Simulation summary

formula, space group, system, theory, remark, electron band mass [m₀]
C2H4P4, Cc, at 1.5 GPa, rVV10, -, 0.68
C34H22S4, C2/m, at 0.5 GPa, rVV10, doubtful, 1.69